Computed values

Compound; Case; Method; Remark; V(r = 1.8 Å) [eV]; V(r = 2 Å) [eV]; V(r = 2.2 Å) [eV]; V(r = 2.4 Å) [eV]
pair of neutral Ag and Pt atoms in vacuum; lowest state found, E(AB) − E(A) − E(B); scalar-relativistic LDA; "not checked against measurements; lacks spin-orbit coupling, which matters here"; 4.194; -0.684; -2.461; -2.912